* vacancy-compensated Sb-doped Pca2₁ ZrO₂, Sb on 6.25% of cation sites and vacancies on 1.56% of O sites, fully relaxed, single Zr₃₀Sb₂O₆₃ SQS: r2SCAN+rVV10 mean atomic charge of Sb from Bader analysis 2.02 e, mean atomic charge of Zr from Bader analysis 2.69 e, mean atomic charge of O from Bader analysis -1.34 e